Computed values

Compound	Symmetry	Theory	Remark	Result
Tl$_3$Nd$_2$DySe$_6$	C2/m, #12	r2SCAN+rVV10 shifted to the HSE06 gap	4f levels left out	calculated excess of the optical onset over the energy gap 0.99 eV; energy at which direct absorption first reaches 10 per micrometre 3.39 eV; linear absorption coefficient (direct transitions, 589 nm) 0.00 per μm; ideal solar cell efficiency for a 0.5 μm thick absorber with direct absorption only 5.7 %
KAcPo$_2$	R$\bar{3}$m, #166	r2SCAN shifted to the HSE06 gap with spin–orbit coupling	-	calculated excess of the optical onset over the energy gap 0.47 eV; energy at which direct absorption first reaches 10 per micrometre 2.16 eV; linear absorption coefficient (direct transitions, 589 nm) 8.0 per μm; ideal solar cell efficiency for a 0.5 μm thick absorber with direct absorption only 16.7 %
RaSrPo$_2$	R$\bar{3}$m, #166	r2SCAN shifted to the HSE06 gap with spin–orbit coupling	-	calculated excess of the optical onset over the energy gap 0.14 eV; energy at which direct absorption first reaches 10 per micrometre 2.14 eV; linear absorption coefficient (direct transitions, 589 nm) 9.6 per μm; ideal solar cell efficiency for a 0.5 μm thick absorber with direct absorption only 27.4 %
MgMn$_2$Fe$_2$(PO$_4$)$_4$	P1, #1	r2SCAN+U shifted to the HSE06 gap	-	calculated excess of the optical onset over the energy gap 0.03 eV; energy at which direct absorption first reaches 10 per micrometre 0.97 eV; linear absorption coefficient (direct transitions, 589 nm) 5.2 per μm; ideal solar cell efficiency for a 0.5 μm thick absorber with direct absorption only 22.0 %
FeV$_3$O$_8$	P$\bar{1}$, #2	r2SCAN+U shifted to the HSE06 gap	-	calculated excess of the optical onset over the energy gap 0.07 eV; energy at which direct absorption first reaches 10 per micrometre 2.81 eV; linear absorption coefficient (direct transitions, 589 nm) 0.00 per μm; ideal solar cell efficiency for a 0.5 μm thick absorber with direct absorption only 14.4 %
Tl3Sm3NpS8	R-3m	r2SCAN+rVV10 shifted to the HSE06 gap	4f levels left out	calculated excess of the optical onset over the energy gap 0.62 eV; energy at which direct absorption first reaches 10 per micrometre 3.35 eV; linear absorption coefficient (direct transitions, 589 nm) 0.015 per μm; ideal solar cell efficiency for a 0.5 μm thick absorber with direct absorption only 8.3 %
indium monosulfide	I4/mmm, #139	r2SCAN shifted to the HSE06 gap	-	calculated excess of the optical onset over the energy gap 1.05 eV; energy at which direct absorption first reaches 10 per micrometre 2.39 eV; linear absorption coefficient (direct transitions, 589 nm) 5.1 per μm; ideal solar cell efficiency for a 0.5 μm thick absorber with direct absorption only 6.8 %
ZrSeS	Pmn2$_1$, #31	r2SCAN+rVV10 shifted to the HSE06 gap	-	calculated excess of the optical onset over the energy gap 0.21 eV; energy at which direct absorption first reaches 10 per micrometre 2.11 eV; linear absorption coefficient (direct transitions, 589 nm) 9.9 per μm; ideal solar cell efficiency for a 0.5 μm thick absorber with direct absorption only 25.6 %
NaAgGaF6	P42nm	r2SCAN shifted to the HSE06 gap	-	calculated excess of the optical onset over the energy gap 0.00 eV; energy at which direct absorption first reaches 10 per micrometre 3.20 eV; linear absorption coefficient (direct transitions, 589 nm) 0.00 per μm; ideal solar cell efficiency for a 0.5 μm thick absorber with direct absorption only 6.4 %
Al$_2$Te$_5$	Cmc2$_1$, #36	r2SCAN+rVV10 shifted to the HSE06 gap	-	calculated excess of the optical onset over the energy gap 0.20 eV; energy at which direct absorption first reaches 10 per micrometre 1.85 eV; ideal solar cell efficiency for a 0.5 μm thick absorber with direct absorption only 24.1 %
Cs2Cu2CdBr6	C2/m	r2SCAN+rVV10 shifted to the HSE06 gap	-	calculated excess of the optical onset over the energy gap 0.18 eV; energy at which direct absorption first reaches 10 per micrometre 3.70 eV; linear absorption coefficient (direct transitions, 589 nm) 3.0 per μm; ideal solar cell efficiency for a 0.5 μm thick absorber with direct absorption only 20.2 %
Cu2CoSiS4	Pmn2_1	r2SCAN shifted to the HSE06 gap	-	calculated excess of the optical onset over the energy gap 0.10 eV; energy at which direct absorption first reaches 10 per micrometre 2.58 eV; linear absorption coefficient (direct transitions, 589 nm) 0.00 per μm; ideal solar cell efficiency for a 0.5 μm thick absorber with direct absorption only 14.8 %
Sr$_3$Te$_2$S	P$\bar{3}$m1, #164	r2SCAN+rVV10 shifted to the HSE06 gap	-	calculated excess of the optical onset over the energy gap 0.73 eV; energy at which direct absorption first reaches 10 per micrometre 3.45 eV; linear absorption coefficient (direct transitions, 589 nm) 0.00 per μm; ideal solar cell efficiency for a 0.5 μm thick absorber with direct absorption only 2.3 %
Sn2SeS3	P-1	r2SCAN+rVV10 shifted to the HSE06 gap	-	calculated excess of the optical onset over the energy gap 0.61 eV; energy at which direct absorption first reaches 10 per micrometre 3.31 eV; linear absorption coefficient (direct transitions, 589 nm) 0.74 per μm; ideal solar cell efficiency for a 0.5 μm thick absorber with direct absorption only 14.8 %
Mo$_3$O$_4$(PO$_4$)$_3$	P$\bar{1}$, #2	r2SCAN+U shifted to the HSE06 gap	-	calculated excess of the optical onset over the energy gap 0.03 eV; energy at which direct absorption first reaches 10 per micrometre 3.53 eV; linear absorption coefficient (direct transitions, 589 nm) 0.15 per μm; ideal solar cell efficiency for a 0.5 μm thick absorber with direct absorption only 18.7 %
CsSn$_3$Br$_7$	C2/m, #12	r2SCAN+rVV10 shifted to the HSE06 gap	-	calculated excess of the optical onset over the energy gap 0.16 eV; energy at which direct absorption first reaches 10 per micrometre 2.91 eV; linear absorption coefficient (direct transitions, 589 nm) 0.00 per μm; ideal solar cell efficiency for a 0.5 μm thick absorber with direct absorption only 8.4 %
C$_{13}$H$_{14}$N$_2$O$_6$	P1, #1	r2SCAN+rVV10 shifted to the HSE06 gap	-	calculated excess of the optical onset over the energy gap 0.00 eV; energy at which direct absorption first reaches 10 per micrometre 2.41 eV; linear absorption coefficient (direct transitions, 589 nm) 0.00 per μm; ideal solar cell efficiency for a 0.5 μm thick absorber with direct absorption only 14.3 %
Rb$_5$Se$_3$	I4/m, #87	r2SCAN+rVV10 shifted to the HSE06 gap	-	calculated excess of the optical onset over the energy gap 1.71 eV; energy at which direct absorption first reaches 10 per micrometre 4.43 eV; linear absorption coefficient (direct transitions, 589 nm) 0.64 per μm; ideal solar cell efficiency for a 0.5 μm thick absorber with direct absorption only 10.7 %
Cu3P4S3Br3	Pnma	r2SCAN shifted to the HSE06 gap	-	calculated excess of the optical onset over the energy gap 0.35 eV; energy at which direct absorption first reaches 10 per micrometre 3.60 eV; linear absorption coefficient (direct transitions, 589 nm) 0.00 per μm; ideal solar cell efficiency for a 0.5 μm thick absorber with direct absorption only 4.2 %
CsBi$_2$Cl$_7$	Cmmm, #65	r2SCAN shifted to the HSE06 gap with spin–orbit coupling	-	calculated excess of the optical onset over the energy gap 0.09 eV; energy at which direct absorption first reaches 10 per micrometre 2.31 eV; linear absorption coefficient (direct transitions, 589 nm) 0.00 per μm; ideal solar cell efficiency for a 0.5 μm thick absorber with direct absorption only 19.2 %
NH$_4$YbCl$_3$	R3, #146	r2SCAN shifted to the HSE06 gap	-	calculated excess of the optical onset over the energy gap 0.42 eV; energy at which direct absorption first reaches 10 per micrometre 4.01 eV; linear absorption coefficient (direct transitions, 589 nm) 0.00 per μm; ideal solar cell efficiency for a 0.5 μm thick absorber with direct absorption only 4.5 %
Rb$_3$NiO$_2$	P4$_1$2$_1$2, #92	r2SCAN shifted to the HSE06 gap	-	calculated excess of the optical onset over the energy gap 1.01 eV; energy at which direct absorption first reaches 10 per micrometre 4.26 eV; linear absorption coefficient (direct transitions, 589 nm) 0.00 per μm; ideal solar cell efficiency for a 0.5 μm thick absorber with direct absorption only 1.9 %
TlCuMn$_2$Cl$_8$	P$\bar{3}$, #147	r2SCAN+U+rVV10 shifted to the HSE06 gap	-	calculated excess of the optical onset over the energy gap 0.16 eV; energy at which direct absorption first reaches 10 per micrometre 1.03 eV; linear absorption coefficient (direct transitions, 589 nm) 10 per μm; ideal solar cell efficiency for a 0.5 μm thick absorber with direct absorption only 23.3 %
Ra$_2$NiN$_2$	I4/mmm, #139	r2SCAN shifted to the HSE06 gap	-	calculated excess of the optical onset over the energy gap 0.22 eV; energy at which direct absorption first reaches 10 per micrometre 2.32 eV; linear absorption coefficient (direct transitions, 589 nm) 0.73 per μm; ideal solar cell efficiency for a 0.5 μm thick absorber with direct absorption only 19.3 %